Simulation summary

| compound | theory | remark | energy change of the surface reaction, each species adsorbed on its own [eV] |
|---|---|---|---|
| bond-breaking step that turns adsorbed Ni(CH$_2$CHCH$_2$) into adsorbed Ni(CH$_2$CHCH) plus hydrogen adatom on Al/Ni-terminated NiAl(110) | r2SCAN+rVV10//rev-vdW-DF2 | this method puts whole depositions too far uphill | 0.41 |